Q: What does r2SCAN meta-GGA give for inverse Heusler Mn₂NiGa [F4̄3m, no. 216]?
A: The average Bader volume of Mn is 12.0 Å³, the average Bader volume of Ni is 13.6 Å³ and the average Bader volume of Ga is 14.2 Å³.

Task: estimate the r2SCAN meta-GGA result for the Tb-Pt-Ga compound Tb₄PtGa₁₂ [Im3̄m, no. 229].
Answer: second-order elastic constant C11 172 GPa, second-order elastic constant C12 49.3 GPa and second-order elastic constant C44 63.9 GPa

Q: What does r2SCAN meta-GGA give for the Mg-Ru compound Mg₃Ru [Pmmn, no. 59]?
A: The electronic density of states at the Fermi level N(EF) is 0.35 per eV per atom.

Q: What does r2SCAN meta-GGA give for the calcium platinum indium silicide CaPt₂InSi [P4/nmm, no. 129]?
A: The modulus of elasticity in shear is 28.5 GPa, the elastic modulus (E) is 78.9 GPa, the Poisson's ratio (μ) is 0.39, the theoretical density is 9.77 g/cc, the incompressibility K is 114 GPa and the A^U is 0.47.

Task: estimate the r²SCAN+rVV10 result for La₆Ge₂Te₃Se [C2/m, no. 12].
Answer: second-order elastic constant C46 -10.1 GPa

Q: What does GW (G0W0 from r²SCAN) give for the zinc beryllium selenide ZnBeSe₂ [Pna2₁, no. 33]?
A: The computed energy gap is 4.12 eV.

Task: estimate the r²SCAN+rVV10 result for the calcium lanthanum telluride CaLaTe₂ [P4/mmm, no. 123].
Answer: tellurium 5p band centre (filled states only, Fermi level at zero) -3.96 eV

Task: estimate the r2SCAN meta-GGA result for the lanthanum nickel copper silicide La₂Ni₃CuSi₄ [P4̄m2, no. 115].
Answer: R(450 nm) 42 %, R(550 nm) 41 %, R(633 nm) 45 % and R(650 nm) 46 %

Task: estimate the r2SCAN meta-GGA result for the barium indium germanide BaIn₄Ge₂ [P4₂/mnm, no. 136].
Answer: bandwidth of hyperbolic dispersion 0.00 eV and mean interband ε″ (800–2500 nm) 67

Task: estimate the r2SCAN meta-GGA result for the titanium oxide Ti₅O [C2/c, no. 15].
Answer: per-atom electron population of the occupied Ti(3d) states 2.9, titanium 3d band centre (filled states only, Fermi level at zero) -1.37 eV, per-atom electron population of the occupied O(2p) states 4.9 and oxygen 2p band centre (filled states only, Fermi level at zero) -7.58 eV

Q: What does r²SCAN+U shifted to the HSE06 gap give for the silver manganese fluoride Ag₃MnF₆ [P2₁/c, no. 14]?
A: The n∞ is 1.77, the high-frequency relative permittivity is 3.12, the refractive index at 589 nm is 1.83, the long-wavelength Δn is 0.071, the optical birefringence at 589 nm is 0.093 and the Abbe number is 13.

Task: estimate the HSE06 hybrid DFT result for the copper cobalt oxide Cu₆CoO₈ [Fm3̄m, no. 225].
Answer: computed Eg^dir 0.46 eV

Task: estimate the r²SCAN+rVV10 result for C₁₅H₁₂O₂S [P1̄, no. 2].
Answer: electron DOS mass mde 6.0 m_e, electron effective density of states (Nc) at 300 K 3.7e+20 per cm³, energy offset of the second conduction band from the first 0.02 eV, hole mass 4.6 m_e, hole DOS mass mdh 6.7 m_e and Nv at 300 K 4.4e+20 per cm³

Task: estimate the r2SCAN meta-GGA result for Ti3Ta3Ir2 [R32].
Answer: magnitude of CQ(Ta) 2601 MHz and max. NQR freq. (Ta) 557 MHz

Task: estimate the r²SCAN+rVV10 shifted to the HSE06 gap result for In₅Cl₄F₃ [C2/m, no. 12].
Answer: computed absorption onset energy minus bandgap 0.14 eV, direct absorption edge (α = 10 μm⁻¹) 3.42 eV, 589 nm absorption coefficient due to k-conserving transitions 0.00 per μm and theoretical maximum power conversion efficiency of a 0.5 μm thick solar cell from direct absorption 9.4 %

Q: What does r²SCAN+rVV10 give for the potassium platinum arsenide K₄PtAs₂ [R3̄m, no. 166]?
A: The electron DOS mass mde is 1.6 m_e, the electron effective density of states (Nc) at 300 K is 5e+19 per cm³, the gap to the next-higher conduction band in the same spin channel is 0.25 eV, the hole mass is 2.7 m_e, the hole DOS mass mdh is 4.6 m_e and the Nv at 300 K is 2.5e+20 per cm³.